Simulation summary

Re2WI9 in P2_1/m, #11
functional: HSE06
calculated smallest direct band-gap energy Eg,dir: 0.40 eV

YBaO2 in R-3m, #166
functional: r²SCAN+rVV10
formation energy from the elements: -3.11 eV/atom

GaCo3Fe2 in P-3m1, #164
functional: r²SCAN
formation energy from the elements: -0.25 eV/atom

ordered K0.5Na0.5GaTi2O6 in P-1, #2
functional: r²SCAN+rVV10
average volume per atom: 12.6 Å³ per atom

Ru8Sr3Sb8 in P4/mmm, #123
functional: r²SCAN
formation energy from the elements: -0.35 eV/atom

Ca2HfTiO6 in P21/m
functional: r²SCAN
ε∞ (r2SCAN): 4.79

Ga5Tl3O12 in Ia-3d, #230
functional: HSE06
calculated band-gap energy: 2.01 eV

AlBeZnLiS4 in Pc, #7
functional: r²SCAN, averaged at 300 K, over all directions
⟨mh*⟩: 1.28 m_0

Ba3Ga3Ti2NbO14 in P321
functional: PBEsol
modulus of rigidity: 38 GPa
Young's modulus of elasticity: 99 GPa

Al3AsP2 in P31m
functional: r²SCAN+rVV10
formation energy from the elements: -0.68 eV/atom

Au3Ac3Sb4 in I-43d, #220
functional: r²SCAN
net magnetization: 0.00 Bohr magnetons per atom

BiAu3Pt2Pd4 in P4mm, #99
functional: r²SCAN+rVV10
mass density: 16.36 g/cm^3
energy above the convex hull of competing phases: 39 meV/atom
crystal binding energy relative to isolated atoms: 4.51 eV/atom
total DOS at the Fermi energy: 0.71 per eV per atom

GaNi2Ge3 in P-4m2, #115
functional: r²SCAN
calculated band-gap energy: 0.00 eV

PtHgS2 in P2_1/c, #14
functional: r²SCAN+rVV10
compression modulus: 61 GPa

Cu2La2Te(01-12) surface in R-3m, #166
functional: r²SCAN
surface formation energy: 0.80 J/m²

Ti7C6 in P-1, #2
functional: r²SCAN
formation energy from the elements: -0.99 eV/atom

Al3FeNbSc(10-14) surface in R-3m, #166
functional: r²SCAN
surface formation energy: 1.79 J/m²

GaZr4P2Te4 in Pmma
functional: r²SCAN
calculated band-gap energy: 0.00 eV

CaMgO4 in C2, #5
functional: r²SCAN
formation energy from the elements: -1.89 eV/atom

Mg12La2O15 in P-4m2, #115
functional: r²SCAN+U
calculated band-gap energy: 2.70 eV

Nb3TiS6 in Pmma, #51
functional: r²SCAN+rVV10
remark: the magnetic order is undecided
net magnetization: 0.10 Bohr magnetons per atom

V31YC32 in Pm-3m, #221
functional: r²SCAN
compression modulus: 302 GPa

Cs2Ge2O3 in I2_13, #199
functional: r²SCAN+rVV10
net magnetization: 0.00 Bohr magnetons per atom

AlNiTi in Imma, #74
functional: r²SCAN
average vacancy-set energy: 2.27 eV

AuThH in Cmcm, #63
functional: r²SCAN
formation energy from the elements: -0.70 eV/atom

MgNbO3 in P-1
functional: r²SCAN
formation energy from the elements: -2.86 eV/atom

HfSc2Au2Ba4O8 in C2/m, #12
functional: r²SCAN
average volume per atom: 17.5 Å³ per atom

CaBa4TeO8 in Cmmm, #65
functional: G0W0 from r²SCAN
calculated G₀W₀ quasiparticle band gap: 4.90 eV

Bi2Sn6Cu7 in P-3m1, #164
functional: r²SCAN
remark: with spin-orbit coupling
energy above the convex hull of competing phases: 51 meV/atom

ordered K0.5Li0.5CaMgMnVP3O12 in P1, #1
functional: r²SCAN+U
average volume per atom: 11.5 Å³ per atom

SnIr2Sb4Te(100) surface in Pnnm, #58
functional: r²SCAN
work function Φ: 4.78 eV

YHoLi2Te4(01-14) surface in P-3m1, #164
functional: r²SCAN+rVV10
surface formation energy: 0.51 J/m²